Ag2TeSe4 (space group #55), P replacing Se (P_Se) (2-fold site), substitution level 1/16 by SevenNet-0 (machine-learned potential) (remark: doubtful: it relaxed to a cell whose proportions differ from the given one's by over 8%) => energy of substitution 0.10 eV
Sb2AsS2 (space group C2/m), Na substituting for Sb (5-fold site), 1 in 12 by rVV10 => energy of substitution -0.59 eV
TiMo6Al (space group Pm-3), Si substituting for Al, 1 in 4 by DFT-r2SCAN => energy of substitution -0.16 eV
V7Rh (space group #139), Mo replacing vanadium (Mo_V) (next to 1 Rh and 13 V), substitution level 1/28 by r²SCAN+rVV10 => energy of substitution -0.10 eV
Y2Ir3GaSi4 (space group #115), Al replacing Ga (Al_Ga), substitution level 1/4 by SevenNet-0 (machine-learned potential) => energy of substitution -0.49 eV
rock-salt HfC, Au replacing Hf (Au_Hf), substitution level 1/16 by optB88-vdW (remark: doubtful: it includes the strain energy of another functional's geometry) => energy of substitution 7.09 eV
HfAt4 (space group #2), Zr replacing Hf (Zr_Hf), substitution level 1/6 by r²SCAN+D3(BJ)-ATM (remark: doubtful: it includes the strain energy of another functional's geometry) => energy of substitution -0.26 eV
Ta4CoP (space group #124), Te replacing P (Te_P), substitution level 1/4 by AM05 => energy of substitution 3.67 eV
SiO2 (space group #12), Br replacing O (Br_O) (site 4 of 8), substitution level 1/24 by DFT-PBEsol => energy of substitution 5.73 eV
α-SnO (space group P4/nmm), Te substituting for Sn, 1 in 16 by r²SCAN+rVV10 (remark: doubtful) => energy of substitution 3.61 eV
Pb3O4 (space group #55), Ge replacing Pb (Ge_Pb) (site 2 of 2), substitution level 1/12 by DFT-r2SCAN => energy of substitution 0.31 eV
CaAl2O4 (space group #11), Zr replacing Al (Zr_Al) (site 2 of 2), substitution level 1/8 by DFT-HSE06 => energy of substitution 3.09 eV
WC-type ZrTe, Sc replacing Zr (Sc_Zr), substitution level 1/18 by DFT-r2SCAN => energy of substitution -0.46 eV
K3Na3Nb8P5O35 (space group #155), F replacing O (F_O) (site 6 of 7), substitution level 1/35 by DFT (LDA) (remark: doubtful: it includes the strain energy of another functional's geometry) => energy of substitution 0.95 eV
MoSi2-type Cr2Al, Ga replacing Al (Ga_Al), substitution level 1/9 by MACE-MPA-0 (machine-learned potential) => energy of substitution 0.24 eV
Al4Zr2C5 (space group C2/m), Pb substituting for Al (site 1 of 2), 1 in 12 by DFT-PBEsol (remark: doubtful: it relaxed to a cell whose proportions differ from the given one's by over 8%) => energy of substitution 3.71 eV